Calculated properties

[ωB97X-D3(BJ)] gaseous ReS3⁺, singlet, cation of: rhenium trisulfide: central atom–ligand distance d(Re–S) = 2.061 angstrom, S–Re–S angle = 108 deg